[rigid-ion Morse (force field)] GdScO₃ (#156), periodic 1/1 multilayer (remark: doubtful: it relaxed to a cell whose proportions differ from the given one's by over 8%): highest zone-centre vibration of the computed cell = 686.1 cm⁻¹
[PBEsol] marcasite-type FeSe2 (Pnnm): highest zone-centre vibration of the computed cell = 327.1 cm⁻¹
[PET-MAD-S 1.6 (machine-learned potential)] ordered Zr₀.₅Hf₀.₅Ge (#47): highest zone-centre vibration of the computed cell = 246.6 cm⁻¹